Calculated properties

formula; functional; surface energy [J/m²]; clearing potential [eV]; mean surface stress [N/m]; distance to a phase boundary [eV]; segregation energy [eV]
Sn in +3.8% strained Si(001) in the presence of Sb (Δμ = −0.39 eV); r2SCAN; 0.665; -1.16; 0.265; 0.69; -0.298